Simulation summary

When a neutral N interstitial in Cu4Te2S in P21/m (28-atom cell) is calculated with vdW-DF-cx, the density of states within about 0.4 eV of the Fermi level is 0.484 states/eV per atom. When the (11-20) facet of FeCoNi₂ in #164 (6.2 Å film) is calculated with optB88-vdW, the work function is 4.24 eV. When Ge₂Bi₂S₅ in #164 is calculated with rVV10, the formation energy is -0.44 eV per atom. When GeSb₂Se₂Te₂ in #166 is calculated with MACE-MPA-0 (machine-learned potential), the formation energy is -0.05 eV per atom. When HfSc₅Au₈ in #65 is calculated with r2SCAN meta-GGA, the density is 12.13 g/cm³, the mean distance to the nearest neighbour is 2.816 Å, the lattice constant a is 5.060 Å, the lattice constant b is 21.16 Å, the lattice constant c is 5.060 Å and the mean distance from Sc to its 5 nearest neighbours is 2.823 Å. We ran r2SCAN meta-GGA on the (110) facet of B20 PdAl (10.3 Å film) and found that its mean distance to the nearest neighbour is 2.525 Å, its distance between the film's outermost nuclei is 9.560 Å and its shortest distance between two atoms is 2.496 Å. We ran GGA-PBEsol on MgO₂ in #205 and found that its formation energy is -1.82 eV per atom. As measured, it has a formation enthalpy of -148.9 kcal/mol (298 K). When Ir substituting for W in 2H-WTe2 in P63/mmc (1 in 8) is calculated with HLE17, the calculated widest gap near the Fermi level is 0.213 eV and the calculated gap between filled and empty levels is 0.000 eV. When WTe2 (1T') is measured, the band gap is 0.06 eV (monolayer, film, epitaxial, approximate, spin-orbit gap, STS and ARPES). When Va_Cu[0] (site 4 of 5) in SrMgCu₁₀ in #47 (24-atom cell) is calculated with HSE06 hybrid DFT, the density of states within about 0.4 eV of the Fermi level is 0.272 states/eV per atom. When Ni substituting for Ge (site 1 of 3) in La2Zn3AlGe4 in C222 (1 in 12) is calculated with DFT-LDA (remark: doubtful: it includes the strain energy of another functional's geometry), the substitution energy is -0.83 eV. When MgZn₅Ge₃O₁₂ in #1 is calculated with GGA-PBEsol, the formation energy is -1.73 eV per atom. When Cl substituting for Te (next to 1 Cd, 2 Hg and 1 Mg) in MgCd2HgTe4 in Pm (1 in 16) is calculated with HSE06 hybrid DFT (remark: doubtful: it includes the strain energy of another functional's geometry), the substitution energy is 0.16 eV.